BaCo2Ge2 in I4/mmm was studied in r2SCAN meta-GGA, where its electrons per atom (filled shells, Ba 5p) equals 6.0, its band centre from the Fermi level (filled shells, Ba 5p) equals -13.55 eV, its electrons per atom (filled shells, Co 3d) equals 7.9, its band centre from the Fermi level (filled shells, Co 3d) equals -2.04 eV, its electrons per atom (filled shells, Ge 4s) equals 1.6 and its band centre from the Fermi level (filled shells, Ge 4s) equals -8.72 eV.

Sr2Pt2In3 in C2/m was studied in r2SCAN meta-GGA, where its electrons per atom (filled shells, Pt 5d) equals 9.2, its band centre from the Fermi level (filled shells, Pt 5d) equals -3.18 eV, its electrons per atom (filled shells, In 5s) equals 1.3, its band centre from the Fermi level (filled shells, In 5s) equals -5.74 eV, its electrons per atom (filled shells, In 5p) equals 2.4 and its band centre from the Fermi level (filled shells, In 5p) equals -2.83 eV.

Within r2SCAN meta-GGA, CeCu2Si2 in I4/mmm is found to have an electrons per atom (filled shells, Ce 5d) of 2.5, a band centre from the Fermi level (filled shells, Ce 5d) of -2.94 eV, an electrons per atom (filled shells, Ce 4f) of 1.1, a band centre from the Fermi level (filled shells, Ce 4f) of -0.47 eV, an electrons per atom (filled shells, Cu 3d) of 9.7 and a band centre from the Fermi level (filled shells, Cu 3d) of -3.73 eV.

Sr3Fe2PtO9 in P-3m1 was studied in r²SCAN+U, where its electrons per atom (filled shells, Fe 3d) equals 5.6, its band centre from the Fermi level (filled shells, Fe 3d) equals -6.11 eV, its electrons per atom (filled shells, Pt 5d) equals 7.3, its band centre from the Fermi level (filled shells, Pt 5d) equals -4.73 eV, its electrons per atom (filled shells, O 2p) equals 5.1 and its band centre from the Fermi level (filled shells, O 2p) equals -2.91 eV.

Cs2SrNpO6 in Fm-3m was studied in r2SCAN meta-GGA, where its electrons per atom (filled shells, Cs 5p) equals 5.9, its band centre from the Fermi level (filled shells, Cs 5p) equals -6.47 eV, its electrons per atom (filled shells, Np 6d) equals 1.8, its band centre from the Fermi level (filled shells, Np 6d) equals -3.05 eV, its electrons per atom (filled shells, Np 5f) equals 3.5 and its band centre from the Fermi level (filled shells, Np 5f) equals -2.06 eV.

Within r2SCAN meta-GGA, SrAg8Al4 in I4/mmm is found to have an electrons per atom (filled shells, Ag 4d) of 9.8, a band centre from the Fermi level (filled shells, Ag 4d) of -5.29 eV, an electrons per atom (filled shells, Al 3p) of 2.8 and a band centre from the Fermi level (filled shells, Al 3p) of -3.33 eV.

K3Sc3CrTe8 in R-3m was studied in r²SCAN+rVV10, where its electrons per atom (filled shells, K 3p) equals 6.0, its band centre from the Fermi level (filled shells, K 3p) equals -14.10 eV, its electrons per atom (filled shells, Sc 3d) equals 1.7, its electrons per atom (filled shells, Cr 3d) equals 4.8, its band centre from the Fermi level (filled shells, Cr 3d) equals -1.71 eV and its electrons per atom (filled shells, Te 5s) equals 1.8.

Within r2SCAN meta-GGA, Cr2V4S9 in C2/c is found to have an electrons per atom (filled shells, Cr 3d) of 4.7, a band centre from the Fermi level (filled shells, Cr 3d) of -2.65 eV, an electrons per atom (filled shells, V 3d) of 3.7, a band centre from the Fermi level (filled shells, V 3d) of -2.14 eV, an electrons per atom (filled shells, S 3p) of 4.7 and a band centre from the Fermi level (filled shells, S 3p) of -3.57 eV.

Within r2SCAN meta-GGA, EuFe2B6 in Immm is found to have an electrons per atom (filled shells, Eu 5d) of 1.9, a band centre from the Fermi level (filled shells, Eu 5d) of -4.69 eV, an electrons per atom (filled shells, Eu 4f) of 6.7, a band centre from the Fermi level (filled shells, Eu 4f) of -0.49 eV, an electrons per atom (filled shells, Fe 3d) of 6.7 and a band centre from the Fermi level (filled shells, Fe 3d) of -2.97 eV.

RaCeMn2O5 in P4/mmm was studied in r²SCAN+U, where its electrons per atom (filled shells, O 2p) equals 5.1 and its band centre from the Fermi level (filled shells, O 2p) equals -4.09 eV.

Fr3H2Cl in P-3m1 was studied in r²SCAN+rVV10, where its electrons per atom (filled shells, H 1s) equals 1.6, its band centre from the valence band top (filled shells, H 1s) equals -0.41 eV, its electrons per atom (filled shells, Cl 3p) equals 5.8 and its band centre from the valence band top (filled shells, Cl 3p) equals -2.63 eV.

Li4ZrS4 in C2/m was studied in r2SCAN meta-GGA, where its electrons per atom (filled shells, Zr 4d) equals 2.6, its electrons per atom (filled shells, S 3p) equals 5.1 and its band centre from the valence band top (filled shells, S 3p) equals -1.96 eV.

Zn3Ga12Al in P-1 was studied in r2SCAN meta-GGA, where its electrons per atom (filled shells, Al 3p) equals 1.9 and its band centre from the Fermi level (filled shells, Al 3p) equals -4.38 eV.

C10H14B2Cl4N2O4Pt in P-1 was studied in r²SCAN+rVV10, where its electrons per atom (filled shells, Cl 3p) equals 5.5 and its band centre from the valence band top (filled shells, Cl 3p) equals -2.46 eV.

Ba5Sn2Bi in I4/mcm was studied in r2SCAN meta-GGA, where its electrons per atom (filled shells, Ba 5p) equals 6.0, its band centre from the Fermi level (filled shells, Ba 5p) equals -14.57 eV, its electrons per atom (filled shells, Sn 5s) equals 1.7, its band centre from the Fermi level (filled shells, Sn 5s) equals -6.89 eV, its electrons per atom (filled shells, Sn 5p) equals 4.0 and its band centre from the Fermi level (filled shells, Sn 5p) equals -1.49 eV.

Within r2SCAN meta-GGA, YNiGa3 in I-4m2 is found to have an electrons per atom (filled shells, Ga 4p) of 2.4 and a band centre from the Fermi level (filled shells, Ga 4p) of -3.45 eV.